First-principles data

TiTaC₂ [R3̄m], interstitial H (Hᵢ); DFT-r2SCAN; single-atom hydrogen binding energy in the host: -1.39 eV; V(host + one H atom) − V(host): 2.7 Å³; net cell magnetic moment change ΔM for one added H atom: 0.00 μ_B
Mo5TcGe6Si6 [P2/c], interstitial H; DFT-r2SCAN; single-atom hydrogen binding energy in the host: -1.17 eV; V(host + one H atom) − V(host): 3.4 Å³; net cell magnetic moment change ΔM for one added H atom: 0.00 μ_B
HfTi2N3 [Immm], interstitial H; DFT-r2SCAN; single-atom hydrogen binding energy in the host: -2.01 eV; V(host + one H atom) − V(host): 2.6 Å³; net cell magnetic moment change ΔM for one added H atom: 0.00 μ_B
BaFe₂Al₉ [P6/mmm], interstitial H (Hᵢ); DFT-r2SCAN; single-atom hydrogen binding energy in the host: 0.30 eV; V(host + one H atom) − V(host): 1.7 Å³; net cell magnetic moment change ΔM for one added H atom: 0.00 μ_B
W4IrB4 [C2/m], interstitial H; DFT-r2SCAN (remark: in a cell of 27 atoms); single-atom hydrogen binding energy in the host: -1.16 eV; V(host + one H atom) − V(host): 2.7 Å³
Fe₂MnGe [Cmcm], interstitial H (Hᵢ); DFT-r2SCAN (remark: in a cell of 16 atoms); single-atom hydrogen binding energy in the host: 0.00 eV; V(host + one H atom) − V(host): 0.1 Å³
BeAl₂SnN₄ [Pmn2₁], interstitial H (Hᵢ); DFT-r2SCAN; single-atom hydrogen binding energy in the host: -2.09 eV; V(host + one H atom) − V(host): 10.1 Å³; net cell magnetic moment change ΔM for one added H atom: 0.94 μ_B
ScCo₂P₂ [I4/mmm], interstitial H (Hᵢ); DFT-r2SCAN (remark: in a cell of 40 atoms); single-atom hydrogen binding energy in the host: -1.06 eV; V(host + one H atom) − V(host): 3.2 Å³
half-Heusler TiCoSb, interstitial H (Hᵢ); r2SCAN+rVV10; single-atom hydrogen binding energy in the host: -1.27 eV; V(host + one H atom) − V(host): 3.4 Å³; net cell magnetic moment change ΔM for one added H atom: 0.77 μ_B
MoBeB [P63/mmc], interstitial H; DFT (LDA); single-atom hydrogen binding energy in the host: -1.12 eV; V(host + one H atom) − V(host): 2.6 Å³; net cell magnetic moment change ΔM for one added H atom: 0.00 μ_B
TaN [P-62m], interstitial H; DFT-r2SCAN; single-atom hydrogen binding energy in the host: -0.86 eV; V(host + one H atom) − V(host): 1.9 Å³; net cell magnetic moment change ΔM for one added H atom: 0.00 μ_B
Nb₃Sb₄Te₃ [Im3̄m], interstitial H (Hᵢ); DFT-r2SCAN; single-atom hydrogen binding energy in the host: -0.22 eV; V(host + one H atom) − V(host): 4.1 Å³; net cell magnetic moment change ΔM for one added H atom: 0.00 μ_B
KPd2 [Cmcm], interstitial H; DFT-r2SCAN; single-atom hydrogen binding energy in the host: 0.40 eV; V(host + one H atom) − V(host): 6.0 Å³; net cell magnetic moment change ΔM for one added H atom: 0.00 μ_B
Ti₇Al₁₃ [Pmmm], interstitial H (Hᵢ); DFT-r2SCAN; single-atom hydrogen binding energy in the host: 0.97 eV; V(host + one H atom) − V(host): 0.4 Å³; net cell magnetic moment change ΔM for one added H atom: 0.28 μ_B
CaNd4Sb4Te [I4/mmm], interstitial H; DFT-r2SCAN (remark: in a cell of 20 atoms); single-atom hydrogen binding energy in the host: -0.92 eV; V(host + one H atom) − V(host): 1.0 Å³
Nb₁₂Sb₇Te₂₁ [R3m], interstitial H (Hᵢ); r2SCAN+rVV10; single-atom hydrogen binding energy in the host: -0.99 eV; V(host + one H atom) − V(host): 4.3 Å³; net cell magnetic moment change ΔM for one added H atom: 0.00 μ_B
NiPd₂Pt₂ [P4/mmm], interstitial H (Hᵢ); DFT-r2SCAN; single-atom hydrogen binding energy in the host: 0.03 eV; V(host + one H atom) − V(host): 3.6 Å³; net cell magnetic moment change ΔM for one added H atom: -0.87 μ_B; decrease in total magnetic moment on adding one H atom: 0.87 μ_B
Nd3Er4Pt3 [P63mc], interstitial H; DFT-r2SCAN (remark: 4f moments left out); single-atom hydrogen binding energy in the host: 1.00 eV; V(host + one H atom) − V(host): 1.3 Å³; net cell magnetic moment change ΔM for one added H atom: -1.37 μ_B
Sc₄Zr₂Ti₃Al₁₉ [Pmmm], interstitial H (Hᵢ); DFT-r2SCAN; single-atom hydrogen binding energy in the host: 0.09 eV; V(host + one H atom) − V(host): 1.5 Å³; net cell magnetic moment change ΔM for one added H atom: 0.00 μ_B
Zr₃₂N₄₃ [C2/m], interstitial H (Hᵢ); DFT-r2SCAN; single-atom hydrogen binding energy in the host: 2.04 eV; V(host + one H atom) − V(host): 1.9 Å³; net cell magnetic moment change ΔM for one added H atom: 0.00 μ_B
Ni3Ga3Si4 [Im-3m], interstitial H; DFT-r2SCAN (remark: in a cell of 20 atoms); single-atom hydrogen binding energy in the host: -1.14 eV; V(host + one H atom) − V(host): 7.1 Å³
GeB₃₁P₃₂ [P4̄3m], interstitial H (Hᵢ); r2SCAN+rVV10; single-atom hydrogen binding energy in the host: -1.25 eV; V(host + one H atom) − V(host): 3.0 Å³; net cell magnetic moment change ΔM for one added H atom: 0.00 μ_B
Mg2CoNi3 [P63/mmc], interstitial H; DFT-r2SCAN (remark: in a cell of 12 atoms); single-atom hydrogen binding energy in the host: 0.10 eV; V(host + one H atom) − V(host): 4.3 Å³
NiPd5 [P4/nmm], interstitial H; DFT-r2SCAN; single-atom hydrogen binding energy in the host: 0.08 eV; V(host + one H atom) − V(host): 3.6 Å³; net cell magnetic moment change ΔM for one added H atom: -1 μ_B; decrease in total magnetic moment on adding one H atom: 1.00 μ_B
Sc₂AlSi₂ [P4/mbm], interstitial H (Hᵢ); DFT-r2SCAN; single-atom hydrogen binding energy in the host: -0.30 eV; V(host + one H atom) − V(host): 0.1 Å³; net cell magnetic moment change ΔM for one added H atom: 0.00 μ_B
calcite-type InBO₃ [R3̄c], interstitial H (Hᵢ); DFT-r2SCAN (remark: may include the filling of a band); single-atom hydrogen binding energy in the host: -2.31 eV
TaRu₃C [Pm3̄m], interstitial H (Hᵢ); DFT-r2SCAN; single-atom hydrogen binding energy in the host: -0.40 eV; V(host + one H atom) − V(host): 6.2 Å³; net cell magnetic moment change ΔM for one added H atom: 0.00 μ_B
Re9Al8Si10 [P4/nmm], interstitial H; DFT-r2SCAN; single-atom hydrogen binding energy in the host: -1.66 eV; V(host + one H atom) − V(host): 3.2 Å³; net cell magnetic moment change ΔM for one added H atom: 0.00 μ_B
Nb₂Mo₇RuB₁₀ [P1], interstitial H (Hᵢ); DFT-r2SCAN; single-atom hydrogen binding energy in the host: -1.10 eV; V(host + one H atom) − V(host): 3.0 Å³; net cell magnetic moment change ΔM for one added H atom: 0.00 μ_B
Mg₃BN₃ [P4/mmm], interstitial H (Hᵢ); DFT-r2SCAN (remark: in a cell of 28 atoms, may include the filling of a band); single-atom hydrogen binding energy in the host: -0.79 eV
BaTi₂Al₂₀ [Fd3̄m], interstitial H (Hᵢ); DFT-r2SCAN; single-atom hydrogen binding energy in the host: -0.21 eV; V(host + one H atom) − V(host): 3.6 Å³; net cell magnetic moment change ΔM for one added H atom: 0.00 μ_B
Ir₂ZnAl [Fm3̄m], interstitial H (Hᵢ); DFT-r2SCAN; single-atom hydrogen binding energy in the host: -0.67 eV; V(host + one H atom) − V(host): 3.8 Å³; net cell magnetic moment change ΔM for one added H atom: 0.00 μ_B